{"formula": "PbSn2GeTe4", "sg": "Cm", "xc": "perturbation theory (r2SCAN)", "high-frequency dielectric constant used as input to AMSET": 34.1}
{"formula": "AgCu3O2", "sg": "Cmce", "case": "temperature: 600, bands: hse06, carriers: holes, doping: 19", "xc": "perturbation theory (r2SCAN+U)", "high-frequency dielectric constant used as input to AMSET": 6.7}
{"formula": "CdI", "sg": "P63/mmc", "case": "temperature: 600, bands: hse06, carriers: holes, doping: 19", "xc": "perturbation theory (r2SCAN)", "high-frequency dielectric constant used as input to AMSET": 5.2}
{"formula": "Ba3CaCe3ThAs8", "sg": "R-3m", "case": "temperature: 600, bands: hse06, carriers: holes, doping: 19", "xc": "perturbation theory (r2SCAN)", "high-frequency dielectric constant used as input to AMSET": 13.7}